Calculated properties

* Li3Ba2TaN4 (space group C2/c), (001) face, terminated by Li over BaN: DFT-r2SCAN theoretical gap at face 1.98 eV
* D022 HfGa3 (space group I4/mmm), (101) face, terminated by Ga over Ga and Hf and, on the other side, terminated by Ga over Hf: DFT-r2SCAN mean surface energy 1.48 J/m², mean tensile surface stress averaged over directions 1.8 N/m
* Y5Mg13Cu5 (space group Cmcm), (021) surface, ending in Mg over Mg, Mg (out of YMg2Cu), Mg, Cu, YMg, YMgCu (out of YMg2Cu) and Mg: DFT-r2SCAN work function 3.36 eV
* nickel orthosilicate (space group Pnma), (110) face, terminated by half a layer of Ni over 2 O, SiO, O, Ni, half a layer of Ni and Ni: r²SCAN+U surface energy 1.65 J/m2
* monoclinic lanthanum oxyorthosilicate, La interstitial: r²SCAN with HSE06 band edges transition level above valence band (+3/+2) 4.38 eV, transition level below conduction band (+3/+2) 1.86 eV, transition level above valence band (+2/+1) 4.60 eV, transition level below conduction band (+2/+1) 1.63 eV, transition level above valence band (+1/0) 5.14 eV, transition level below conduction band (+1/0) 1.09 eV
* NaCdSb (space group Pnma), (100) face, terminated by Na over Cd: r²SCAN+rVV10 surface energy 0.53 J/m2
* La2Sc2Sn2O (space group I4/mmm), (103) face, terminated by half a layer of ScO over Sn: DFT-r2SCAN work function 3.49 eV
* beta-gallium(III) oxide, pair made of Be on the Ga site and N on the O site: PBE0 (remark: Be_Ga–N_O(+1) is lower with its parts further apart) transition level above valence band (+1/-1) 2.47 eV